Simulation summary

Cs4Tc6S13 [C2/c]; r²SCAN+rVV10; formation enthalpy: -0.99 eV/atom
Sc2Rh5In [Pbam]; DFT (r2SCAN); bare plasma frequency ω_pl: 3.01 eV; v_F,rms: 2.86 ×10⁵ m/s; resistivity–mean free path product (ρλ): 17.4 ×10⁻¹⁶ Ω m²; lowest Drude plasma frequency: 2.86 eV; ħω_p (max): 3.14 eV; ρλ product along the best axis: 16.7 ×10⁻¹⁶ Ω m²
La2Au4AlSi3 [P-4m2]; DFT (r2SCAN); interband contribution to ε_2 at 3 eV: 13; interband contribution to ε_2 at 5 eV: 7.8
Zr5GaBi3 [P6_3/mcm]; DFT (r2SCAN); CIE L*: 76; a* (CIELAB colour): 3; CIELAB b*: 4; C* value in CIELAB color space: 5
V2Co3Ru [Cmmm]; DFT (r2SCAN); formation enthalpy: -0.08 eV/atom
HfRhCu2 [I4/mmm]; DFT (r2SCAN); DOS(E_F): 0.32 per eV per atom
C18H14Cl2N2Pd [C2/c]; r²SCAN+rVV10; energy offset between the first and second valence bands: 0.00 eV
Tl5AsSe4Br2 [Amm2]; r²SCAN+rVV10; mean Bader charge on thallium atoms: 0.59 e; mean Bader charge on arsenic atoms: 0.65 e; mean Bader charge on selenium atoms: -0.58 e; mean Bader charge on bromine atoms: -0.66 e